First-principles data

r²SCAN+rVV10 shifted to the HSE06 gap predicts that olivine-type Mn₂SnSe₄ has a static refractive index n(0) of 2.82, a clamped-ion dielectric permittivity ε(∞) of 7.95, a real refractive index (589 nm) of 3.21, a Δn(λ → ∞) of 0.247, a birefringence (λ = 589 nm) of 0.333 and a direct absorption onset at α = 1 μm⁻¹ of 1.64 eV.

r²SCAN shifted to the HSE06 gap gives rhombohedral thallium barium rhenium oxide (TlBa₂ReO₆) [R3̄, no. 148] a static refractive index n(0) of 2.39, a clamped-ion dielectric permittivity ε(∞) of 5.71, a real refractive index (589 nm) of 2.70, a Δn(λ → ∞) of 0.004, a birefringence (λ = 589 nm) of 0.016 and a direct absorption onset at α = 1 μm⁻¹ of 2.29 eV.

r²SCAN shifted to the HSE06 gap + spin-orbit coupling predicts that monoclinic BiAtCl₂ [C2/m, no. 12] has a static refractive index n(0) of 2.55, a clamped-ion dielectric permittivity ε(∞) of 6.53, a real refractive index (589 nm) of 3.32, a Δn(λ → ∞) of 0.576, a birefringence (λ = 589 nm) of 1.369 and a direct absorption onset at α = 1 μm⁻¹ of 1.77 eV.

r²SCAN+U shifted to the HSE06 gap gives tetragonal radium iron neptunium oxide (Ra₂FeNpO₆) [I4/mmm, no. 139] a static refractive index n(0) of 2.23, a clamped-ion dielectric permittivity ε(∞) of 4.97, a real refractive index (589 nm) of 2.37, a Δn(λ → ∞) of 0.041, a birefringence (λ = 589 nm) of 0.087 and a direct absorption onset at α = 1 μm⁻¹ of 2.50 eV.

r²SCAN shifted to the HSE06 gap gives Ba3TiTa4O15 [Pc] a static refractive index n(0) of 2.12, a clamped-ion dielectric permittivity ε(∞) of 4.47, a real refractive index (589 nm) of 2.17, a Δn(λ → ∞) of 0.036, a birefringence (λ = 589 nm) of 0.042 and an Abbe's number of 27.

r²SCAN+rVV10 shifted to the HSE06 gap predicts that orthorhombic barium lanthanum selenide (BaLa₂Se₄) [Cmcm, no. 63] has a static refractive index n(0) of 2.44, a clamped-ion dielectric permittivity ε(∞) of 5.96, a real refractive index (589 nm) of 2.64, a Δn(λ → ∞) of 0.033, a birefringence (λ = 589 nm) of 0.065 and a direct absorption onset at α = 1 μm⁻¹ of 2.50 eV.

r²SCAN shifted to the HSE06 gap gives α-zinc orthovanadate a static refractive index n(0) of 2.14, a clamped-ion dielectric permittivity ε(∞) of 4.60, a real refractive index (589 nm) of 2.21, a Δn(λ → ∞) of 0.042, a birefringence (λ = 589 nm) of 0.041 and an Abbe's number of 23.

r²SCAN+rVV10 shifted to the HSE06 gap predicts that CsSrCdBr5 [C2/c] has a static refractive index n(0) of 1.71, a clamped-ion dielectric permittivity ε(∞) of 2.94, a real refractive index (589 nm) of 1.75, a Δn(λ → ∞) of 0.029, a birefringence (λ = 589 nm) of 0.032 and an Abbe's number of 30.

r²SCAN shifted to the HSE06 gap + spin-orbit coupling gives orthorhombic calcium zinc bismuth antimonide (Ca₂ZnBiSb) [Pmmn, no. 59] a static refractive index n(0) of 4.05, a clamped-ion dielectric permittivity ε(∞) of 16.4, a real refractive index (589 nm) of 4.30, a Δn(λ → ∞) of 1.029, a birefringence (λ = 589 nm) of 0.451 and a direct absorption onset at α = 1 μm⁻¹ of 0.37 eV.

r²SCAN shifted to the HSE06 gap gives Li7PaO6 [P1] a static refractive index n(0) of 1.76, a clamped-ion dielectric permittivity ε(∞) of 3.08, a real refractive index (589 nm) of 1.78, a Δn(λ → ∞) of 0.027, a birefringence (λ = 589 nm) of 0.028 and an Abbe's number of 48.

r²SCAN+rVV10 shifted to the HSE06 gap predicts that tetragonal AmTe₂O₅Br [I4/mmm, no. 139] has a static refractive index n(0) of 2.22, a clamped-ion dielectric permittivity ε(∞) of 4.94, a real refractive index (589 nm) of 2.28, a Δn(λ → ∞) of 0.145, a birefringence (λ = 589 nm) of 0.157 and an Abbe's number of 30.

r²SCAN+rVV10 shifted to the HSE06 gap gives rhombohedral Sr₆N₂Te₃ [R3̄c, no. 167] a static refractive index n(0) of 2.39, a clamped-ion dielectric permittivity ε(∞) of 5.72, a real refractive index (589 nm) of 2.59, a Δn(λ → ∞) of 0.047, a birefringence (λ = 589 nm) of 0.071 and a direct absorption onset at α = 1 μm⁻¹ of 2.87 eV.

r²SCAN+rVV10 shifted to the HSE06 gap gives monoclinic Al₂SnOCl₆ [P2₁/c, no. 14] a static refractive index n(0) of 1.78, a clamped-ion dielectric permittivity ε(∞) of 3.16, a real refractive index (589 nm) of 1.82, a Δn(λ → ∞) of 0.034, a birefringence (λ = 589 nm) of 0.039 and an Abbe's number of 28.

r²SCAN+rVV10 shifted to the HSE06 gap predicts that monoclinic C₁₆H₁₈ClNO₂ [P2₁, no. 4] has a static refractive index n(0) of 1.72, a clamped-ion dielectric permittivity ε(∞) of 2.97, a real refractive index (589 nm) of 1.76, a Δn(λ → ∞) of 0.223, a birefringence (λ = 589 nm) of 0.246 and an Abbe's number of 29.

r²SCAN shifted to the HSE06 gap gives TlZnSbF6 [P3] a static refractive index n(0) of 1.68, a clamped-ion dielectric permittivity ε(∞) of 2.81, a real refractive index (589 nm) of 1.71, a Δn(λ → ∞) of 0.049, a birefringence (λ = 589 nm) of 0.054 and an Abbe's number of 33.

r²SCAN+U shifted to the HSE06 gap gives Bi3FeO7 [P21] a static refractive index n(0) of 2.56, a clamped-ion dielectric permittivity ε(∞) of 6.58, a real refractive index (589 nm) of 2.73, a Δn(λ → ∞) of 0.120, a birefringence (λ = 589 nm) of 0.225 and a direct absorption onset at α = 1 μm⁻¹ of 1.69 eV.

r²SCAN shifted to the HSE06 gap predicts that monoclinic radium tantalum fluoride (RaTaF₇) [P2₁/m, no. 11] has a static refractive index n(0) of 1.55, a clamped-ion dielectric permittivity ε(∞) of 2.41, a real refractive index (589 nm) of 1.56, a Δn(λ → ∞) of 0.012, a birefringence (λ = 589 nm) of 0.012 and an Abbe's number of 82.

r²SCAN shifted to the HSE06 gap gives orthorhombic strontium tin sulfide (SrSnS₃) [Pnma, no. 62] a static refractive index n(0) of 2.62, a clamped-ion dielectric permittivity ε(∞) of 6.88, a real refractive index (589 nm) of 3.00, a Δn(λ → ∞) of 0.123, a birefringence (λ = 589 nm) of 0.453 and a direct absorption onset at α = 1 μm⁻¹ of 1.98 eV.

r²SCAN shifted to the HSE06 gap gives triclinic sodium niobium selenide (Na₂NbSe₃) [P1̄, no. 2] a static refractive index n(0) of 2.92, a clamped-ion dielectric permittivity ε(∞) of 8.51, a real refractive index (589 nm) of 3.39, a Δn(λ → ∞) of 0.426, a birefringence (λ = 589 nm) of 0.908 and a direct absorption onset at α = 1 μm⁻¹ of 1.27 eV.

r²SCAN shifted to the HSE06 gap gives rhombohedral sodium americium oxide (Na₆AmO₆) [R3̄, no. 148] a static refractive index n(0) of 1.84, a clamped-ion dielectric permittivity ε(∞) of 3.39, a real refractive index (589 nm) of 1.93, a Δn(λ → ∞) of 0.045, a birefringence (λ = 589 nm) of 0.080 and a direct absorption onset at α = 1 μm⁻¹ of 2.42 eV.

r²SCAN+rVV10 shifted to the HSE06 gap gives Cs2SiOSe2 [C2/m] a static refractive index n(0) of 1.87, a clamped-ion dielectric permittivity ε(∞) of 3.51, a real refractive index (589 nm) of 1.93, a Δn(λ → ∞) of 0.197, a birefringence (λ = 589 nm) of 0.233 and an Abbe's number of 22.

r²SCAN shifted to the HSE06 gap + spin-orbit coupling predicts that tetragonal Nb-Ir-In-Bi compound Nb₂Ir₂InBi [I4̄2d, no. 122] has a static refractive index n(0) of 4.39, a clamped-ion dielectric permittivity ε(∞) of 19.3, a real refractive index (589 nm) of 6.26, a Δn(λ → ∞) of 0.003, a birefringence (λ = 589 nm) of 0.097 and a direct absorption onset at α = 1 μm⁻¹ of 1.49 eV.

r²SCAN+rVV10 shifted to the HSE06 gap gives C5H4NBr3 [C2/m] a static refractive index n(0) of 1.85, a clamped-ion dielectric permittivity ε(∞) of 3.43, a real refractive index (589 nm) of 1.92, a Δn(λ → ∞) of 0.411, a birefringence (λ = 589 nm) of 0.465 and an Abbe's number of 16.

r²SCAN shifted to the HSE06 gap predicts that nepheline (K₀.₂₅Na₀.₇₅AlSiO₄) has a static refractive index n(0) of 1.53, a clamped-ion dielectric permittivity ε(∞) of 2.34, a real refractive index (589 nm) of 1.54, a Δn(λ → ∞) of 0.002, a birefringence (λ = 589 nm) of 0.002 and an Abbe's number of 76. In experiments on it, the refractive index is 1.536 (nepheline, at 589 nm, along c) and the size of the birefringence is 0.004 (nepheline, at 589 nm).

r²SCAN shifted to the HSE06 gap predicts that rhombohedral Li₂TaSbO₆ [R3, no. 146] has a static refractive index n(0) of 1.99, a clamped-ion dielectric permittivity ε(∞) of 3.94, a real refractive index (589 nm) of 2.03, a Δn(λ → ∞) of 0.012, a birefringence (λ = 589 nm) of 0.015 and an Abbe's number of 35.

r²SCAN+rVV10 shifted to the HSE06 gap predicts that monoclinic C₂₄H₂₆Cl₂N₄O₁₂ [P2/c, no. 13] has a static refractive index n(0) of 1.77, a clamped-ion dielectric permittivity ε(∞) of 3.12, a real refractive index (589 nm) of 1.82, a Δn(λ → ∞) of 0.289, a birefringence (λ = 589 nm) of 0.313 and an Abbe's number of 19.

r²SCAN+rVV10 shifted to the HSE06 gap predicts that triclinic C₁₁H₉Cl₂N₃O₅ [P1̄, no. 2] has a static refractive index n(0) of 1.79, a clamped-ion dielectric permittivity ε(∞) of 3.20, a real refractive index (589 nm) of 1.84, a Δn(λ → ∞) of 0.426, a birefringence (λ = 589 nm) of 0.484 and an Abbe's number of 19.

r²SCAN+rVV10 shifted to the HSE06 gap gives monoclinic thallium gallium uranium bromide (TlGa₂UBr₈) [P2/m, no. 10] a static refractive index n(0) of 2.47, a clamped-ion dielectric permittivity ε(∞) of 6.12, a real refractive index (589 nm) of 2.00, a Δn(λ → ∞) of 0.192, a birefringence (λ = 589 nm) of 0.526 and a direct absorption onset at α = 1 μm⁻¹ of 0.85 eV.

r²SCAN shifted to the HSE06 gap predicts that tetragonal cesium palladium fluoride (Cs₂PdF₅) [P4/mmm, no. 123] has a static refractive index n(0) of 1.77, a clamped-ion dielectric permittivity ε(∞) of 3.12, a real refractive index (589 nm) of 1.96, a Δn(λ → ∞) of 0.564, a birefringence (λ = 589 nm) of 0.978 and a direct absorption onset at α = 1 μm⁻¹ of 3.01 eV.

r²SCAN+rVV10 shifted to the HSE06 gap gives Fr2RbSbBr6 [Fm-3m] a static refractive index n(0) of 1.89, a clamped-ion dielectric permittivity ε(∞) of 3.56, a real refractive index (589 nm) of 1.97, an Abbe's number of 14, a direct absorption onset at α = 1 μm⁻¹ of 3.57 eV and a calculated energy difference ΔE (absorption onset minus band gap) of 0.00 eV.

r²SCAN shifted to the HSE06 gap + spin-orbit coupling predicts that hexagonal cesium lead carbonate fluoride (CsPb(CO₃)F) [P6̄m2, no. 187] has a static refractive index n(0) of 1.82, a clamped-ion dielectric permittivity ε(∞) of 3.30, a real refractive index (589 nm) of 1.87, a Δn(λ → ∞) of 0.128, a birefringence (λ = 589 nm) of 0.139 and an Abbe's number of 23.

r²SCAN shifted to the HSE06 gap gives monoclinic RbCeO(AsO₄) [C2/c, no. 15] a static refractive index n(0) of 1.80, a clamped-ion dielectric permittivity ε(∞) of 3.25, a real refractive index (589 nm) of 1.84, a Δn(λ → ∞) of 0.173, a birefringence (λ = 589 nm) of 0.189 and an Abbe's number of 27.